DFT results

Si, iron on a lattice site, charge +1, spin 3/2, about Cs symmetry, nucleus: Si with 4 Si at 2.36 to 2.37 Å, 5.98 Å from the atom with the most spin, mean of 2 alike | DFT-HSE06 (remark: not fully relaxed; may be spin-contaminated; not a gapped ground state in this method; sensitive to the k-mesh; the isotropic part lacks core polarization) | smallest-magnitude principal value of the ²⁹Si hyperfine tensor: 1.72 MHz | intermediate-magnitude principal value of the ²⁹Si hyperfine tensor: 1.89 MHz | largest-magnitude principal component of A(²⁹Si): 4.59 MHz